Calculated properties

At the r²SCAN level, cadmium at the yttrium position (site 1 of 2) in InY3N4 (space group R-3m, No. 166) (1 in 12) shows a substitution energy of 5.78 eV.